| Formula | Space group | Case | Theory | Remark | Result |
|---|---|---|---|---|---|
| Ba<sub>3</sub>Mg<sub>2</sub>Zn | P4/mmm | neutral antisite barium on the magnesium sublattice, supercell size: 24 atoms | DFT (PBEsol) | - | mean density of states in a window of roughly ±0.4 eV centred on E<sub>F</sub> 0.953 states/eV per atom |
| FeCu<sub>4</sub>S<sub>4</sub> | I-42m | neutral antisite copper on the sulfur sublattice, supercell size: 36 atoms | DFT (PBEsol) | - | mean density of states in a window of roughly ±0.4 eV centred on E<sub>F</sub> 0.441 states/eV per atom; spin polarisation of the electronic states near the Fermi level 14.98 %; total magnetic moment per cell 16.51 μ_B; largest on-site spin moment 2.915 μ_B |
| Ca<sub>2</sub>PdCuP<sub>2</sub> | P-6m2 | substitutional platinum impurity at the palladium site, 1 of 4 replaced | DFT-LDA | doubtful | mean density of states in a window of roughly ±0.4 eV centred on E<sub>F</sub> 0.293 states/eV per atom |
| Ca<sub>2</sub>RuPt<sub>3</sub>Si<sub>4</sub> | P-4m2 | neutral platinum vacancy (5-fold site), supercell size: 30 atoms | r2SCAN+SOC | - | mean density of states in a window of roughly ±0.4 eV centred on E<sub>F</sub> 0.344 states/eV per atom |
| gupeiite (Fe<sub>3</sub>Si) | - | substitutional gold impurity at the silicon site, 1 of 8 replaced | optPBE-vdW | - | mean density of states in a window of roughly ±0.4 eV centred on E<sub>F</sub> 0.968 states/eV per atom; spin polarisation of the electronic states near the Fermi level -8.79 %; total magnetic moment per cell 42.66 μ_B; largest on-site spin moment 2.530 μ_B |
| Co<sub>2</sub>PdPtNi<sub>8</sub> | C2/m | - | HSE06 hybrid DFT | - | mean density of states in a window of roughly ±0.4 eV centred on E<sub>F</sub> 0.264 states/eV per atom; spin polarisation of the electronic states near the Fermi level -25.17 %; largest on-site spin moment 2.312 μ_B |
| Cs<sub>2</sub>Lu<sub>2</sub>Bi<sub>2</sub>S | I4/mmm | neutral bismuth vacancy, supercell size: 35 atoms | AM05 | - | mean density of states in a window of roughly ±0.4 eV centred on E<sub>F</sub> 0.197 states/eV per atom |
| Sc3AsTe | P21/m | - | DFT (PBEsol) | - | mean density of states in a window of roughly ±0.4 eV centred on E<sub>F</sub> 0.829 states/eV per atom |
| Sr<sub>3</sub>Pt<sub>7</sub>Au<sub>2</sub> | C2/m | substitutional cadmium impurity at the gold site, 1 of 6 replaced | HSE06 hybrid DFT | - | mean density of states in a window of roughly ±0.4 eV centred on E<sub>F</sub> 0.403 states/eV per atom |
| VCu<sub>5</sub>Al<sub>2</sub> | Pmmm | neutral antisite copper on the vanadium sublattice, supercell size: 32 atoms | DFT-LDA | - | mean density of states in a window of roughly ±0.4 eV centred on E<sub>F</sub> 0.424 states/eV per atom; spin polarisation of the electronic states near the Fermi level 4.53 %; largest on-site spin moment 1.364 μ_B |
| ScRh<sub>2</sub>Ni | P4/mmm | substitutional silver impurity at the rhodium site, 1 of 16 replaced | DFT (PBEsol) | - | mean density of states in a window of roughly ±0.4 eV centred on E<sub>F</sub> 1.066 states/eV per atom |
| Au<sub>6</sub>AgIn<sub>2</sub> | P4<sub>2</sub>/mnm | - | r2SCAN meta-GGA | - | mean density of states in a window of roughly ±0.4 eV centred on E<sub>F</sub> 0.259 states/eV per atom |
| PtNiCu<sub>6</sub> | C2/m | neutral antisite nickel on the platinum sublattice, supercell size: 32 atoms | r2SCAN meta-GGA | - | mean density of states in a window of roughly ±0.4 eV centred on E<sub>F</sub> 0.533 states/eV per atom |
| Ti<sub>4</sub>Nb<sub>3</sub> | P2<sub>1</sub>/m | - | vdW-DF3-opt1 | - | mean density of states in a window of roughly ±0.4 eV centred on E<sub>F</sub> 1.558 states/eV per atom |
| CuO | P4<sub>2</sub>/mmc | substitutional germanium impurity at the copper site, 1 of 16 replaced | GAM | doubtful | mean density of states in a window of roughly ±0.4 eV centred on E<sub>F</sub> 0.616 states/eV per atom |
| TlCoF<sub>6</sub> | R-3 | - | r2SCAN meta-GGA | doubtful: the run may have ended in a false, metastable or unconverged electronic or spin state | mean density of states in a window of roughly ±0.4 eV centred on E<sub>F</sub> 0.337 states/eV per atom; spin polarisation of the electronic states near the Fermi level -99.85 %; largest on-site spin moment 3.192 μ_B |
| SnGe2Si4 | P1 | Sb substituting for Sn (next to 1 Ge, 1 Si and 2 Sn), 1 in 4 | DFT (PBEsol) | - | mean density of states in a window of roughly ±0.4 eV centred on E<sub>F</sub> 0.198 states/eV per atom |
| TiCo<sub>4</sub>Cu | F-43m | neutral antisite titanium on the copper sublattice, supercell size: 24 atoms | OFR2 | doubtful | mean density of states in a window of roughly ±0.4 eV centred on E<sub>F</sub> 1.109 states/eV per atom; spin polarisation of the electronic states near the Fermi level -47.11 %; total magnetic moment per cell 16.9 μ_B; largest on-site spin moment 1.347 μ_B |
| ScTi<sub>7</sub>In<sub>2</sub>C<sub>4</sub>P<sub>2</sub> | Cm | dopants close together | HSE06 hybrid DFT | - | mean density of states in a window of roughly ±0.4 eV centred on E<sub>F</sub> 0.379 states/eV per atom |
| PdAu12In6 | R-3 | - | v2-sregTM | - | mean density of states in a window of roughly ±0.4 eV centred on E<sub>F</sub> 0.291 states/eV per atom |
| TiNbWRu | Pmmm | neutral ruthenium vacancy, supercell size: 32 atoms | r2SCAN meta-GGA | - | mean density of states in a window of roughly ±0.4 eV centred on E<sub>F</sub> 0.710 states/eV per atom |
| ScPtAg | P4/nmm | neutral antisite scandium on the silver sublattice, supercell size: 24 atoms | r2SCAN meta-GGA | - | mean density of states in a window of roughly ±0.4 eV centred on E<sub>F</sub> 0.524 states/eV per atom |
| HfRu<sub>3</sub>C | Pm-3m | neutral antisite hafnium on the ruthenium sublattice, supercell size: 40 atoms | HSE06 hybrid DFT | - | mean density of states in a window of roughly ±0.4 eV centred on E<sub>F</sub> 0.255 states/eV per atom |
| FeIr7 | I4/mmm | Pt substituting for Fe, 1 in 4 | HSEsol | - | mean density of states in a window of roughly ±0.4 eV centred on E<sub>F</sub> 0.594 states/eV per atom; spin polarisation of the electronic states near the Fermi level -1.28 %; largest on-site spin moment 3.702 μ_B |
| Ti<sub>5</sub>TaAl<sub>6</sub> | Cmmm | neutral antisite aluminum on the titanium sublattice (next to 8 Al, 1 Ta and 3 Ti), supercell size: 36 atoms | DFT (PBEsol) | - | mean density of states in a window of roughly ±0.4 eV centred on E<sub>F</sub> 0.743 states/eV per atom |
| delafossite PdCoO<sub>2</sub> | R-3m | substitutional molybdenum impurity at the cobalt site, 1 of 7 replaced | DFT (PBEsol) | - | mean density of states in a window of roughly ±0.4 eV centred on E<sub>F</sub> 0.466 states/eV per atom; spin polarisation of the electronic states near the Fermi level 14.78 %; total magnetic moment per cell 1.98 μ_B; largest on-site spin moment 1.037 μ_B |
| ScIrRh6 | Fm-3m | Zr substituting for Sc, 1 in 4 | HSE06 hybrid DFT | - | mean density of states in a window of roughly ±0.4 eV centred on E<sub>F</sub> 0.631 states/eV per atom |
| Pu2Ir3Rh3B4 | P6/mmm | Y substituting for Pu (next to 6 B, 2 Pu and 12 Rh), 1 in 4 | DFT (PBEsol) | - | mean density of states in a window of roughly ±0.4 eV centred on E<sub>F</sub> 1.026 states/eV per atom; spin polarisation of the electronic states near the Fermi level 63.73 %; total magnetic moment per cell 14.5 μ_B; largest on-site spin moment 4.714 μ_B |
| Pd<sub>5</sub>CuSn<sub>2</sub> | Pbam | neutral tin vacancy, supercell size: 32 atoms | DFT-LDA | - | mean density of states in a window of roughly ±0.4 eV centred on E<sub>F</sub> 0.281 states/eV per atom |
| Ge<sub>3</sub>Si<sub>7</sub>C<sub>2</sub> | P3m1 | neutral oxygen interstitial, supercell size: 36 atoms | r2SCAN+D3(BJ) | doubtful: the cells may differ in a second way, such as a distortion that only some of them made, so their differences needn't come from the stated change | mean density of states in a window of roughly ±0.4 eV centred on E<sub>F</sub> 0.083 states/eV per atom |
| RhGe<sub>4</sub> | P3<sub>1</sub>21 | substitutional lead impurity at the germanium site (site 1 of 3), 1 of 24 replaced | BEEF-vdW | - | mean density of states in a window of roughly ±0.4 eV centred on E<sub>F</sub> 0.289 states/eV per atom |
| Ca<sub>2</sub>Pt<sub>3</sub>PdGe<sub>4</sub> | P-4m2 | - | AM05 | - | mean density of states in a window of roughly ±0.4 eV centred on E<sub>F</sub> 0.458 states/eV per atom |